A surface Zr atom (bonded to 6 O, and to F of the adsorbate; 1.6 Å below the adsorbate-free surface's top heavy atom; one of 2 alike) beside intact adsorbed HfF4 on ZrO$_2$($\bar{1}$11) (monoclinic, hydroxylated, bridging OH at 4.5 nm⁻²) (coverage 0.75 per nm²) was studied in HSE06 ΔSCF on r2SCAN+rVV10 geometries (remark: its lab check passed, but had no case like this; its calibration, in a metal, may not carry over; a bond of the surface opens; less sure for a transition metal in a compound), where its binding energy E$_b$ of the zirconium 3d5/2 level with respect to the vacuum level of the surface without adsorbates (calibrated to one measured line) equals 186.22 eV.